At the DFT-PBEsol level, Mg$_3$Zn$_5$O$_8$ (P3m1) (+2% (11$\bar{2}$0) biaxial strain) shows an electron effective mass m* of 0.23 m_0.
At the DFT-PBEsol level, PbSb$_2$O$_6$ (P$\bar{3}$1m) (+1.6% (10$\bar{1}$0) biaxial strain) shows an electron effective mass m* of 0.39 m_0.